Computed values

crystal; space group; case; functional; remark; result
amorphous Al2O3 with 7.2 OH/nm²; -; "reaction Mo(CO)6 → Mo(CO)5* + CO at a full inhibitor layer of hexafluoroacetylacetone (enol) (bound by Hhfac + OH* → C5HO2F6* + H2O; 2.7 per nm²), less one molecule per cell,, 1.11 nm² supercell"; ωB97M-V//r2SCAN+rVV10; "not checked against measurements; one patch of a glass that a learned potential made; the slab has a lower form"; "reaction energy (from the separated reactants to the adsorbed products) 0.76 eV; reaction energy (from the separated reactants to the separated products) 0.66 eV"
the intermediate in the aqueous cleavage of the Si-N bond of Si(NH2)3-NHSiH3 (a cluster model of silicon nitride) by HCl; -; "3 further explicit waters, etchant at 1 mol/L, its parts already together, associative path; at this point: adduct"; B3LYP-D4/C-PCM; -; "Si-N distance (bond to the leaving group) 1.976 Å; Si-Cl distance (new bond) 2.414 Å; angle between the new bond and the bond to the leaving group 179 degrees"
otherwise H-terminated Si(001)-2×1; -; band of the antisymmetric Si-H stretch of SiH3 bonded to Si (2 modes per cell) at the reacting site after the step Si2H6(g) → SiH3* + SiH3* (at the two atoms of one dimer (bare Si and bare Ge)), cell area 2.4 nm²; rev-vdW-DF2; the product may have lower forms; harmonic wavenumber (intensity-weighted mean) 2137 cm-1
In on Si's site near the interface of SiO2 on Si(001); -; 3.6 Å from interface 1 on the Si side; hybrid DFT (HSE06); "one site in one model; this method missed its lab check"; transition level above valence band of Si (0/-1) 0.23 eV
wurtzite AlN; -; Ge_Al-V_Al, charge -2, atom: N with 3 Al at 1.79 Å, 2.1 Å from the defect; PBEsol ΔSCF on r2SCAN geometries; such values missed their lab check; core-level N 1s binding-energy shift (relative to the perfect crystal) -2.51 eV
surface reaction SiH3CH3_ads → SiH2CH3_ads + H_ads on single-crystal Cu(111); -; -; optB88-vdW//rev-vdW-DF2; the same calculation in rev-vdW-DF2 missed its lab check; "activation barrier from the adsorbed reactant 0.09 eV; energy of the transition state relative to the gas-phase reactant -0.21 eV"
Au2YSi2; I4/mmm, No. 139; r2SCAN-relaxed structure; LAK + Boltzmann transport with a constant mean free path; not checked against measurements; "transverse orbital magnetoresistance Δρ/ρ (averaged over three axes, with field times mean free path at 100 T nm) 0.77 %; transverse orbital magnetoresistance Δρ/ρ (averaged over three axes, with field times mean free path at 1000 T nm) 23 %; longitudinal orbital magnetoresistance Δρ/ρ (averaged over three axes, with field times mean free path at 100 T nm) 0.62 %; longitudinal orbital magnetoresistance Δρ/ρ (averaged over three axes, with field times mean free path at 1000 T nm) 19 %"
AlI adsorbed on Mo(321); -; -; rev-vdW-DF2; -; "zero-point energy change on adsorption 0.04 eV; net Bader charge on the adsorbate 0.17 e; work function change on adsorption (one adsorbate per 1.11 nm²) -0.17 eV; highest harmonic wavenumber of the adsorbate 306 cm-1"
MgO; Fm-3m; vacancy of Mg next to a vacancy of O, charge +1, spin 1/2, about C4v symmetry, nucleus: O with 5 Mg at 2.14 to 2.24 Å, with the most spin; DD-PBE0 on HSE06 geometries; -; "isotropic ¹⁷O hyperfine coupling a -52.4 MHz; axial ¹⁷O hyperfine coupling b (A∥ = a + 2b) -126 MHz; quadrupole coupling eQVzz/h of ¹⁷O -16.0 MHz; net spin on the atom (in its Voronoi cell) 0.857 electrons"
β-Si3N4(0001) with 6.0 surface NH2 and 6.0 surface NH species per square nanometre; -; "reaction Hf-N-H* + AlCl3 → Hf-N-AlCl2* + HCl (next cycle's ligand exchange; following N-H* + HfCl4 → N-HfCl3* + HCl and then N-HfCl3* + NH3 → N-HfCl2(NH2)* + HCl and then N-HfCl2(NH2)* + NH3 → N-HfCl(NH2)2* + HCl and then N-HfCl(NH2)2* + NH3 → N-Hf(NH2)3* + HCl; the grafted Hf is bonded to one N and two NH2 of the surface), 1.50 nm² surface cell"; rev-vdW-DF2//r2SCAN+rVV10; not checked against measurements; "adsorption energy before reaction (negative if bound) -2.90 eV; reaction energy (from the separated reactants to the separated products) -1.39 eV; reaction energy (from the separated reactants to the adsorbed products, before desorption) -1.83 eV; desorption energy of the gaseous product 0.44 eV"
native oxide of molybdenum, modeled as amorphous MoO3 with 4.1 OH per nm²; -; trimethoxy(propyl)silane adsorbed, 1.46 nm² supercell; transition-state theory on rev-vdW-DF2//r2SCAN+rVV10; "not checked against measurements; one patch of a glass that a learned potential made"; "Arrhenius activation energy of molecular desorption (250 °C) 0.90 eV; log10 of the rate constant of molecular desorption in s⁻¹ (150 °C) 9.0; log10 of the rate constant of molecular desorption in s⁻¹ (250 °C) 11.1; log10 of the rate constant of molecular desorption in s⁻¹ (350 °C) 12.5"
reaction AlH2(iPr-amd)* → AlH2* + iPr-amd* on Al/Ni-terminated NiAl(110); -; iPr-amd: N,N'-diisopropylacetamidinate; rev-vdW-DF2; "this method missed its lab check; a much lower path may exist; further bonds break past the saddle"; "activation barrier from the adsorbed reactant 2.89 eV; energy of the transition state relative to the gas-phase reactant 0.60 eV"
substitutional Cl at the O site in a-InGaZnO with In:Ga:Zn = 2:1:1; -; O site, original bond lengths 1.94 Å (Zn) and 2.12, 2.14, 2.19 Å (In); DFT (r2SCAN); "a learned potential made the glass; not checked against measurements; one site in one model; includes a lasting rearrangement of the glass"; "reaction energy of filling the O vacancy (negative if favourable) (from ½Cl2, charge 0 when empty and +1 when filled, Fermi level at the conduction band minimum) -2.22 eV; reaction energy of filling the O vacancy (negative if favourable) (from ½Cl2, charge +2 when empty and +1 when filled, Fermi level at the conduction band minimum) -2.10 eV"
atomic Cl adsorbed on Si0.5Ge0.5(100)-(2×1), with one Cl on each dimer atom; -; coverage 0.82 per nm²; rev-vdW-DF2//r2SCAN+rVV10; "not checked against measurements; distant slab atoms move, so it may depend on the cell's size; one random arrangement of the alloy; a bond of the surface opens"; "adsorption energy (negative if bound) -1.90 eV; adsorption energy (against half a free Cl2 molecule) -0.49 eV"
the gas-phase dissociative ionization e⁻ + GaH2(NiPr2) → GaH2⁺ + NiPr2 + 2 e⁻; -; -; ωB97M-V//ωB97X-D3(BJ); not checked against measurements; thermochemical threshold energy at 0 K 10.32 eV
antipolar orthorhombic (Pbca) HfO2 with Si on 12.5% of the cation sites, with the dopants clustered on neighbouring sites; -; stress-free, Hf28Si4O64 cell; DFT (LDA); not checked against measurements; "shortest edge of the pseudocubic cell 4.919 Å; middle edge of the pseudocubic cell 4.964 Å; longest edge of the pseudocubic cell 5.132 Å"